Calculated properties

When CuS (hexagonal, P63/mmc) is measured, the formation enthalpy is -53 kJ/mol. r2SCAN gives orthorhombic CuS (Cmcm) a formation energy of -0.28 eV per atom.
B3LYP gives ZnBeGe₂N₄ (I4̄, tetragonal) a total magnetic moment per atom of 0.00 Bohr magnetons per atom.
When Ag2CO3 (P21/m) is measured, the density is 6.077 g/cm³ (monoclinic, 293 K). r2SCAN predicts that monoclinic Ag₂CO₃ has a crystallographic density D_x of 6.10 g/cm3, an energy relative to competing phases of -57 meV atom⁻¹ and a cohesive energy (E_coh) of 4.50 eV per atom.
r2SCAN+rVV10 predicts that Si₁₆O₃₁ (C2, monoclinic) has a formation energy of -2.97 eV per atom.
r2SCAN predicts that KBa₂CoN₃ (P2₁/m, monoclinic) has a total magnetic moment per atom of 0.00 Bohr magnetons per atom.
r2SCAN predicts that RbScO₂ (P6₃/mmc, hexagonal) has a total magnetic moment per atom of 0.00 Bohr magnetons per atom.
r2SCAN gives CrOs₂Ir₄ (P6₃/mmc, hexagonal) a calculated band gap E_g of 0.00 eV.
r2SCAN predicts that SrRuO4 (I41/a) has a modulus of elasticity in shear of 27 GPa and a Young modulus of 73 GPa.